Computed values

| Compound | System | Theory | Remark | Lattice constant [Å] | Change in the electrostatic potential step (vacuum above minus below) [mV] | Switchable 2D polarization (half the magnitude of the change in the vertical dipole per area) [pC/m] |
|---|---|---|---|---|---|---|
| antiparallel bilayer of GaSe-type AlSe on GaSe sliding from AbbA BaaB to AbbA CbbC stacking | stacking order: bottom → top, anions: uppercase, in-plane lattices: strained to match | optB86b-vdW | not checked against measurements | 3.761 | 21.9 | 0.097 |